compound & case & method & remark & result \\
\hline
OH-terminated 4H-SiC(0001), one OH per outermost Si atom & ordered monolayer of the aminosilane C10H12F5NSi (O-H* + R-SiMe2(NMe2) → O-SiMe2R* + HNMe2, R = pentafluorophenyl), 3.05 molecules per square nanometre, with 2 in the computational cell & rev-vdW-DF2 & this kind of calculation missed its lab check; on the hexagonally stacked one of this polytype's two terraces; such changes were mostly too negative; the uncoated slab has two close forms, which differ in work function & work function shift ΔΦ on coating (vacuum-level step, excluding band bending) 1.02 eV \\
clean aluminum (111) surface & ordered monolayer of the amine C12H27N (R-NH2 → RNH2*, R = dodecyl), 4.84 molecules per square nanometre, with 1 in the computational cell & optB88-vdW on rev-vdW-DF2 geometries & not checked against measurements; noisy by about 0.05 eV & Φ_bare 4.26 eV \\
bilayer of a-HfO2 on top of a-Al2O3 & Al atom (bonded to 4 O at 1.70 to 1.84 Å; 2.6 Å from the defect's centre; 4.4 Å into the amorphous Al2O3 from the interface) at an O vacancy (charge +2; 5.1 Å into the amorphous Al2O3 from the interface) in a stack & PBEsol ΔSCF on HSE06 geometries & atoms' shifts narrowly missed their lab check; one small model of the interface; includes a wider rearrangement of the stack; the frozen core made Al's shifts 12% off in test molecules & Al 2p core-level shift with respect to the mean binding energy in the interior of a-Al2O3 without the defect 1.29 eV; Al 2p ΔBE (initial-state part, ref. mean BE inside a-Al2O3 without the defect) 1.30 eV; Al 2p CLS, screening part (ref. mean line inside defect-free a-Al2O3) -0.01 eV \\
dissociation of adsorbed Hf(NH3)Cl into adsorbed Hf(NH2)Cl and H on the Hf/N-terminated HfN(100) surface & - & r²SCAN+rVV10//rev-vdW-DF2 & the same calculation in rev-vdW-DF2 missed its lab check; the barrier may be too low, as DFT didn't follow the whole path & Ea from the adsorbed reactant 0.37 eV \\